Na₃TlGeO₄ (space group P2₁2₁2₁); a search for other structures (LDA, from learned potentials' guesses); energy of the lowest competing structure found in a search relative to this crystal: -52 meV per atom